First-principles data

We ran rev-vdW-DF2 on the surface reaction CCHCHCHC(C)CHC* + O* ⟶ CCHC(C)CHCCHC* + OH* on the Ru(10-11) slab and found that its breaking C-H bond distance at the TS is 1.43 angstrom, its length of the forming H-O bond in the transition state is 1.38 angstrom, its absolute value of the transition-state imaginary frequency, frozen slab is 1575 cm-1, its net Bader charge of the adsorbate at the transition state is -2.47 e and its zero-point energy correction to the forward activation energy is -0.17 eV. When *CH3CHCHCCH → *CH3CCHCCH + *H over Mo(321) is calculated with rev-vdW-DF2, the breaking C-H bond distance at the TS is 1.56 angstrom, the absolute value of the transition-state imaginary frequency, frozen slab is 1030 cm-1, the net Bader charge of the adsorbate at the transition state is -1.84 e and the zero-point energy correction to the forward activation energy is -0.14 eV. When the reaction CH2NHC* → CHNHC* + H* on Ni(111) is calculated with rev-vdW-DF2, the breaking C-H bond distance at the TS is 1.69 angstrom, the absolute value of the transition-state imaginary frequency, frozen slab is 837 cm-1, the net Bader charge of the adsorbate at the transition state is -0.60 e and the zero-point energy correction to the forward activation energy is -0.18 eV. We ran rev-vdW-DF2 on the reaction Ir(hfac)(CO)2* → Ir(CF3C(O)CC(CF3)O)(CO)2* + H* on Ir(111) (hfac: hexafluoroacetylacetonate) and found that its breaking C-H bond distance at the TS is 1.47 angstrom, its absolute value of the transition-state imaginary frequency, frozen slab is 739 cm-1, its net Bader charge of the adsorbate at the transition state is -0.45 e and its zero-point energy correction to the forward activation energy is -0.15 eV. When *CH2C(O)CHCCHCH → *CH2C(O)CHCCHC + *H over Rh(111) is calculated with rev-vdW-DF2, the breaking C-H bond distance at the TS is 1.62 angstrom, the absolute value of the transition-state imaginary frequency, frozen slab is 777 cm-1, the net Bader charge of the adsorbate at the transition state is -0.88 e and the zero-point energy correction to the forward activation energy is -0.13 eV.